First-principles data

| Crystal | Symmetry | Functional | Remark | top zone-centre optical mode [cm-1] |
|---|---|---|---|---|
| Fe5Co2Ni | I4/mmm | PET-OMat-S (machine-learned potential) | without LO-TO splitting | 295 |